DFT results

When vanadium at the Ta position in O₆Sr₂TaZr [P1̄, No. 2] (1 of 4 replaced) is calculated with DFT-LDA, the density of states within about 0.4 eV of the Fermi level is 0.179 states/eV per atom, the spin polarisation near the Fermi level is 18.27 %, the net spin moment of the cell is 2.611 μB and the largest spin moment on one atom is 2.078 μB.
When BaO₃Pd [P6₃mc, No. 186] is calculated with PBEsol+DMFT, the calculated band gap is 2.80 eV.
When a neutral Se_Ge center (next to 4 S, 1 Se and 1 Te) in Ge₆S₃Se₂Te [Cm, No. 8] (36-site supercell) is calculated with HSE, the calculated widest gap near the Fermi level is 0.501 eV and the calculated gap between filled and empty levels is 0.000 eV.
When a neutral Cd_Te center (site 2 of 7) in Cd₆HgTe₇ [R3m, No. 160] (42-site supercell) is calculated with GGA-PBEsol (remark: doubtful), the net spin moment of the cell is 0.169 μB and the largest spin moment on one atom is 0.018 μB.
We ran rVV10 on a neutral V_Cl center (site 1 of 3) in Cl₅IRu₂ [Amm2, No. 38] (32-atom cell, chemical potentials of the pure elements) and found that its formation energy is 2.50 eV.
When the (100) surface of Ti2Pd3 [Cmcm] (7.0 Å film) is calculated with r²SCAN, the mean distance to the nearest neighbour is 2.621 Å, the distance between the film's outermost nuclei is 5.736 Å and the shortest distance between two atoms is 2.603 Å.
When a (100)-oriented Ag₂Al₂Ba surface [I4/mmm, No. 139] (slab thickness = 6.7 Å) is calculated with mBEEF, the density of states within about 0.2 eV of the Fermi level is 0.393 states/eV per atom.
We ran r²SCAN on a (001)-oriented GaPdSc surface [Pnma, No. 62] (slab thickness = 7.5 Å) and found that its work function is 4.37 eV.